Simulation summary

Q: What does transition-state theory on r2SCAN+rVV10 give for bis(ethylcyclopentadienyl)ruthenium adsorbed on a full inhibitor layer of trimethoxy(propyl)silane (bound by Si(nPr)(OMe)3 → SiC5H13O2* + CH2O* + ½ H2; 2.0 per nm²) on bare W(110) (1.48 nm² cell) (remark: not checked against measurements; with estimated vibrations)?
A: The Arrhenius activation energy of molecular desorption at 250 °C is 0.92 eV, the base-10 logarithm of the Arrhenius A factor for non-dissociative desorption in s⁻¹ at 250 °C is 18.2, the log10(k_des/s⁻¹) for molecular desorption at 150 °C is 7.3, the log10(k_des/s⁻¹) for molecular desorption at 250 °C is 9.4 and the log10(k_des/s⁻¹) for molecular desorption at 350 °C is 10.8.

Task: estimate the transition-state theory on r2SCAN+rVV10 result for bis(ethylcyclopentadienyl)ruthenium adsorbed on a full inhibitor layer of trichloro(propyl)silane (bound by Si(nPr)Cl3 → SiC3H7Cl* + 2 Cl*; 1.3 per nm²) on bare Ru(0001) surface (1.57 nm² cell) (remark: not checked against measurements; with estimated vibrations).
Answer: Arrhenius activation energy of molecular desorption at 250 °C 1.98 eV, base-10 logarithm of the Arrhenius A factor for non-dissociative desorption in s⁻¹ at 250 °C 18.5, log10(k_des/s⁻¹) for molecular desorption at 150 °C -5.1, log10(k_des/s⁻¹) for molecular desorption at 250 °C -0.6 and log10(k_des/s⁻¹) for molecular desorption at 350 °C 2.5